DFT results

1. tetragonal ordered CoGa₀.₅Al₀.₅ (space group P4/mmm), (100)-plane biaxial strain: -0.8%: PBEsol mean density of states in a window of roughly ±0.2 eV centred on EF 0.500 states/eV per atom, mean Fermi speed 2.622 10⁵ m/s, ΔE vs. the undeformed cell 0.972 meV atom⁻¹, half-trace of the in-plane stress tensor (compression negative) -1.728 GPa
2. BaTaO3 (space group Pm-3m): optB88-vdW mean density of states in a window of roughly ±0.2 eV centred on EF 0.246 states/eV per atom
3. tetragonal VTaSe₅ (space group I4mm), 2 GPa: PBE mean density of states in a window of roughly ±0.2 eV centred on EF 0.638 states/eV per atom
4. A7 elemental antimony, uniaxially strained by +1.5% along [0001]: PBE (remark: doubtful: the k-mesh, or the interpolation on it, may be too coarse) mean density of states in a window of roughly ±0.2 eV centred on EF 0.071 states/eV per atom
5. Cu3Au-type Ni₃Pt, 4 GPa: PBE mean density of states in a window of roughly ±0.2 eV centred on EF 1.616 states/eV per atom, mean Fermi speed 2.534 10⁵ m/s, spin polarization near EF -65.35 %, largest local magnetic moment (spin contribution) 0.706 Bohr magnetons, directionally averaged bare plasma frequency 6.486 eV, (ρλ)_avg over directions 4.794 10⁻¹⁶ Ω m²
6. orthorhombic CoRu₇ (space group Amm2), uniaxially strained by +0.5% along [001]: LDA mean density of states in a window of roughly ±0.2 eV centred on EF 0.945 states/eV per atom
7. tetragonal V₃W₂C₅ (space group I4̄m2): r2SCAN mean density of states in a window of roughly ±0.2 eV centred on EF 0.607 states/eV per atom
8. orthorhombic NiPtS₂ (space group Pmmm), (001)-plane biaxial strain: +3%: PBEsol+SOC (remark: doubtful) mean density of states in a window of roughly ±0.2 eV centred on EF 0.173 states/eV per atom, mean Fermi speed 2.270 10⁵ m/s